Ga4Pt3MnY2 (P-4m2)
functional: r2SCAN
ωp: 3.39 eV
RMS Fermi velocity: 3.82 ×10⁵ m/s
ρλ: 17.5 ×10⁻¹⁶ Ω m²
ħω_p,min: 2.11 eV
max. plasma freq.: 3.88 eV
figure of merit ρλ along the optimal transport axis: 13.4 ×10⁻¹⁶ Ω m²

AlZn3Sr2Ge4 (P-4m2)
functional: r2SCAN
ωp: 4.86 eV
RMS Fermi velocity: 10.2 ×10⁵ m/s
ρλ: 24.8 ×10⁻¹⁶ Ω m²
ħω_p,min: 0.83 eV
max. plasma freq.: 5.93 eV
figure of merit ρλ along the optimal transport axis: 16.9 ×10⁻¹⁶ Ω m²

LiRh2Be2 (P4/mbm)
functional: r2SCAN
ωp: 4.55 eV
RMS Fermi velocity: 5.40 ×10⁵ m/s
ρλ: 13.5 ×10⁻¹⁶ Ω m²
ħω_p,min: 4.36 eV
max. plasma freq.: 4.92 eV
figure of merit ρλ along the optimal transport axis: 11.1 ×10⁻¹⁶ Ω m²

Sn3PdLa2 (Pmm2)
functional: r2SCAN
ωp: 2.44 eV
RMS Fermi velocity: 4.46 ×10⁵ m/s
ρλ: 39.0 ×10⁻¹⁶ Ω m²
ħω_p,min: 2.15 eV
max. plasma freq.: 2.66 eV
figure of merit ρλ along the optimal transport axis: 33.9 ×10⁻¹⁶ Ω m²

La8AsTe4S3 (R-3m)
functional: r²SCAN+rVV10
ωp: 2.39 eV
RMS Fermi velocity: 4.20 ×10⁵ m/s
ρλ: 39.2 ×10⁻¹⁶ Ω m²
ħω_p,min: 1.61 eV
max. plasma freq.: 2.69 eV
figure of merit ρλ along the optimal transport axis: 31.6 ×10⁻¹⁶ Ω m²

SnZnKTe3 (P21/m)
functional: r²SCAN+rVV10
ωp: 1.90 eV
RMS Fermi velocity: 4.01 ×10⁵ m/s
ρλ: 55.4 ×10⁻¹⁶ Ω m²
ħω_p,min: 0.51 eV
max. plasma freq.: 3.15 eV
figure of merit ρλ along the optimal transport axis: 20.0 ×10⁻¹⁶ Ω m²

Ga2PdY (Cmcm)
functional: r2SCAN
ωp: 4.44 eV
RMS Fermi velocity: 6.13 ×10⁵ m/s
ρλ: 15.9 ×10⁻¹⁶ Ω m²
ħω_p,min: 4.31 eV
max. plasma freq.: 4.62 eV
figure of merit ρλ along the optimal transport axis: 13.8 ×10⁻¹⁶ Ω m²

Sr6Pd2In (Immm)
functional: r2SCAN
ωp: 2.18 eV
RMS Fermi velocity: 3.04 ×10⁵ m/s
ρλ: 36.1 ×10⁻¹⁶ Ω m²
ħω_p,min: 1.68 eV
max. plasma freq.: 2.70 eV
figure of merit ρλ along the optimal transport axis: 28.5 ×10⁻¹⁶ Ω m²

AuRh5Sc6 (Cmmm)
functional: r2SCAN
ωp: 4.85 eV
RMS Fermi velocity: 5.42 ×10⁵ m/s
ρλ: 12.2 ×10⁻¹⁶ Ω m²
ħω_p,min: 4.33 eV
max. plasma freq.: 5.19 eV
figure of merit ρλ along the optimal transport axis: 11.0 ×10⁻¹⁶ Ω m²

MnRhPdIn (I-4m2)
functional: r2SCAN
ωp: 3.34 eV
RMS Fermi velocity: 6.51 ×10⁵ m/s
ρλ: 29.5 ×10⁻¹⁶ Ω m²
ħω_p,min: 3.05 eV
max. plasma freq.: 3.85 eV
figure of merit ρλ along the optimal transport axis: 22.8 ×10⁻¹⁶ Ω m²

Au5Ag12Cu (C2/m)
functional: r2SCAN
ωp: 7.37 eV
RMS Fermi velocity: 11.8 ×10⁵ m/s
ρλ: 11.2 ×10⁻¹⁶ Ω m²
ħω_p,min: 6.95 eV
max. plasma freq.: 7.72 eV
figure of merit ρλ along the optimal transport axis: 10.2 ×10⁻¹⁶ Ω m²

Ga3Zn9Mo2 (P-3m1)
functional: r2SCAN
ωp: 4.06 eV
RMS Fermi velocity: 6.44 ×10⁵ m/s
ρλ: 19.8 ×10⁻¹⁶ Ω m²
ħω_p,min: 4.01 eV
max. plasma freq.: 4.16 eV
figure of merit ρλ along the optimal transport axis: 18.8 ×10⁻¹⁶ Ω m²

InY6As2Te3 (C2/m)
functional: r²SCAN+rVV10
ωp: 2.76 eV
RMS Fermi velocity: 5.07 ×10⁵ m/s
ρλ: 35.4 ×10⁻¹⁶ Ω m²
ħω_p,min: 2.38 eV
max. plasma freq.: 2.94 eV
figure of merit ρλ along the optimal transport axis: 31.6 ×10⁻¹⁶ Ω m²

YCuAu (P-6m2)
functional: r2SCAN
ωp: 5.41 eV
RMS Fermi velocity: 6.64 ×10⁵ m/s
ρλ: 11.8 ×10⁻¹⁶ Ω m²
ħω_p,min: 4.32 eV
max. plasma freq.: 5.87 eV
figure of merit ρλ along the optimal transport axis: 10.3 ×10⁻¹⁶ Ω m²

GaZn2 (Pnma)
functional: r2SCAN
ωp: 8.32 eV
RMS Fermi velocity: 13.7 ×10⁵ m/s
ρλ: 10.4 ×10⁻¹⁶ Ω m²
ħω_p,min: 6.08 eV
max. plasma freq.: 9.31 eV
figure of merit ρλ along the optimal transport axis: 8.43 ×10⁻¹⁶ Ω m²

Au4Ga3Sn3 (P3m1)
functional: r2SCAN
ωp: 5.67 eV
RMS Fermi velocity: 8.79 ×10⁵ m/s
ρλ: 14.7 ×10⁻¹⁶ Ω m²
ħω_p,min: 4.87 eV
max. plasma freq.: 6.03 eV
figure of merit ρλ along the optimal transport axis: 12.8 ×10⁻¹⁶ Ω m²

V2CoIr2CuAl2 (P-4m2)
functional: r2SCAN
ωp: 2.00 eV
RMS Fermi velocity: 2.62 ×10⁵ m/s
ρλ: 37.9 ×10⁻¹⁶ Ω m²
ħω_p,min: 1.84 eV
max. plasma freq.: 2.07 eV
figure of merit ρλ along the optimal transport axis: 34.9 ×10⁻¹⁶ Ω m²

Sc12Ni6Au (Im-3)
functional: r2SCAN
ωp: 1.49 eV
RMS Fermi velocity: 1.36 ×10⁵ m/s
ρλ: 33.3 ×10⁻¹⁶ Ω m²
spin polarisation of the current: -45 %

Fe3ScB2 (P6/mmm)
functional: r2SCAN
ωp: 4.30 eV
RMS Fermi velocity: 4.37 ×10⁵ m/s
ρλ: 13.8 ×10⁻¹⁶ Ω m²
ħω_p,min: 2.69 eV
max. plasma freq.: 6.40 eV
figure of merit ρλ along the optimal transport axis: 7.10 ×10⁻¹⁶ Ω m²

Au7MgSr2 (P-4m2)
functional: r2SCAN
ωp: 4.24 eV
RMS Fermi velocity: 5.77 ×10⁵ m/s
ρλ: 18.5 ×10⁻¹⁶ Ω m²
ħω_p,min: 4.12 eV
max. plasma freq.: 4.46 eV
figure of merit ρλ along the optimal transport axis: 15.7 ×10⁻¹⁶ Ω m²

RuNiSr2O6 (P4/mnc)
functional: r²SCAN+U
ωp: 1.54 eV
RMS Fermi velocity: 1.54 ×10⁵ m/s
ρλ: 33.7 ×10⁻¹⁶ Ω m²
ħω_p,min: 1.50 eV
max. plasma freq.: 1.56 eV
figure of merit ρλ along the optimal transport axis: 31.9 ×10⁻¹⁶ Ω m²

Ir4RhFe (Pmmm)
functional: r2SCAN
ωp: 5.89 eV
RMS Fermi velocity: 4.52 ×10⁵ m/s
ρλ: 7.09 ×10⁻¹⁶ Ω m²
ħω_p,min: 4.69 eV
max. plasma freq.: 7.43 eV
figure of merit ρλ along the optimal transport axis: 4.89 ×10⁻¹⁶ Ω m²

PtTiP (P-62m)
functional: r2SCAN
ωp: 2.62 eV
RMS Fermi velocity: 2.37 ×10⁵ m/s
ρλ: 19.1 ×10⁻¹⁶ Ω m²
ħω_p,min: 2.53 eV
max. plasma freq.: 2.79 eV
figure of merit ρλ along the optimal transport axis: 16.6 ×10⁻¹⁶ Ω m²

ZnCoSc2 (Cmcm)
functional: r2SCAN
ωp: 4.00 eV
RMS Fermi velocity: 4.68 ×10⁵ m/s
ρλ: 16.0 ×10⁻¹⁶ Ω m²
ħω_p,min: 3.67 eV
max. plasma freq.: 4.28 eV
figure of merit ρλ along the optimal transport axis: 13.8 ×10⁻¹⁶ Ω m²

ZnMg5Ba6 (Cmmm)
functional: r2SCAN
ωp: 3.44 eV
RMS Fermi velocity: 4.94 ×10⁵ m/s
ρλ: 21.2 ×10⁻¹⁶ Ω m²
ħω_p,min: 3.07 eV
max. plasma freq.: 3.71 eV
figure of merit ρλ along the optimal transport axis: 18.2 ×10⁻¹⁶ Ω m²

Mo4TaS10 (P1)
functional: r²SCAN+rVV10
ωp: 1.82 eV
RMS Fermi velocity: 3.05 ×10⁵ m/s
ρλ: 51.5 ×10⁻¹⁶ Ω m²
ħω_p,min: 1.44 eV
max. plasma freq.: 2.29 eV
figure of merit ρλ along the optimal transport axis: 33.0 ×10⁻¹⁶ Ω m²

RhSr3N3 (P63/m)
functional: r2SCAN
ωp: 1.60 eV
RMS Fermi velocity: 2.02 ×10⁵ m/s
ρλ: 43.8 ×10⁻¹⁶ Ω m²
ħω_p,min: 0.74 eV
max. plasma freq.: 2.57 eV
figure of merit ρλ along the optimal transport axis: 17.7 ×10⁻¹⁶ Ω m²

AlTaTi2C2 (P63/mmc)
functional: r2SCAN
ωp: 3.07 eV
RMS Fermi velocity: 3.52 ×10⁵ m/s
ρλ: 20.3 ×10⁻¹⁶ Ω m²
ħω_p,min: 2.99 eV
max. plasma freq.: 3.23 eV
figure of merit ρλ along the optimal transport axis: 17.5 ×10⁻¹⁶ Ω m²

Ga2Pt7Sr3 (R-3m)
functional: r2SCAN
ωp: 3.26 eV
RMS Fermi velocity: 4.71 ×10⁵ m/s
ρλ: 22.8 ×10⁻¹⁶ Ω m²
ħω_p,min: 2.79 eV
max. plasma freq.: 4.03 eV
figure of merit ρλ along the optimal transport axis: 15.9 ×10⁻¹⁶ Ω m²

AlAu8 (I4/mmm)
functional: r2SCAN
ωp: 7.20 eV
RMS Fermi velocity: 10.8 ×10⁵ m/s
ρλ: 10.7 ×10⁻¹⁶ Ω m²
ħω_p,min: 7.07 eV
max. plasma freq.: 7.46 eV
figure of merit ρλ along the optimal transport axis: 9.88 ×10⁻¹⁶ Ω m²

La2YMgO (P4/mmm)
functional: r²SCAN+rVV10
ωp: 3.97 eV
RMS Fermi velocity: 4.17 ×10⁵ m/s
ρλ: 13.8 ×10⁻¹⁶ Ω m²
ħω_p,min: 3.93 eV
max. plasma freq.: 3.98 eV
figure of merit ρλ along the optimal transport axis: 13.4 ×10⁻¹⁶ Ω m²

Ca3Sr4Ba4 (C2/m)
functional: r2SCAN
ωp: 1.27 eV
RMS Fermi velocity: 2.19 ×10⁵ m/s
ρλ: 76.0 ×10⁻¹⁶ Ω m²
ħω_p,min: 0.97 eV
max. plasma freq.: 1.50 eV
figure of merit ρλ along the optimal transport axis: 57.4 ×10⁻¹⁶ Ω m²